As measured, Ir2S3 (Pbcn) has a formation enthalpy of -234 kJ/mol. r2SCAN gives orthorhombic Ir2S3 (iridium(III) sulfide) (Pbcn) a formation energy of -0.53 eV per atom.
MACE-MPA-0 (machine-learned potential) predicts that orthorhombic FeNi2 (Cmcm) has a formation energy of -0.06 eV per atom.
PBEsol gives rhombohedral BaSrPtZn (R3m) a formation energy of -0.55 eV per atom.
PBEsol gives orthorhombic Ba2SrSnTe4 (Amm2) a formation energy of -1.35 eV per atom.
r2SCAN predicts that BaTeS3 (Pnma) has a formation energy of -1.09 eV per atom.
r2SCAN+rVV10 gives monoclinic Ir4YBiO12 (C2/m) (remark: doubtful: it includes the strain energy of another functional's geometry) a formation energy of -1.33 eV per atom.
LDA gives orthorhombic Nb2NiSi2 (Immm) a formation energy of -0.79 eV per atom.
mBEEF gives monoclinic PdGeS2Te (C2/m) (remark: doubtful: it includes the strain energy of another functional's geometry) a formation energy of -0.37 eV per atom.
r2SCAN predicts that rhombohedral Ti3In2 (R-3m) (remark: doubtful: it includes the strain energy of another functional's geometry) has a formation energy of -0.20 eV per atom.
PET-MAD-S 1.6 (machine-learned potential) predicts that orthorhombic ordered ZnS0.6Se0.4 (Imm2) has a formation energy of -0.96 eV per atom.
LDA gives orthorhombic Hf2ZrN2O3 (Amm2) (remark: doubtful: it includes the strain energy of another functional's geometry) a formation energy of -3.20 eV per atom.
PBEsol gives monoclinic ordered In2Si0.75Ge0.25O (C2) a formation energy of -0.42 eV per atom.
MS-B86bl gives orthorhombic ordered Pt2Al0.5Ga0.5 (Pmc2_1) (remark: doubtful: it includes the strain energy of another functional's geometry) a formation energy of -0.66 eV per atom.
r2SCAN gives orthorhombic ScCo2Zn (Cmcm) (remark: doubtful: it relaxed to a cell whose proportions differ from the given one's by over 8%) a formation energy of -0.15 eV per atom.
PBEsol predicts that orthorhombic NiAuSn2 (Pmmn) has a formation energy of -0.20 eV per atom.
PBEsol predicts that tetragonal MgScRhPt (P-42m) has a formation energy of -0.91 eV per atom.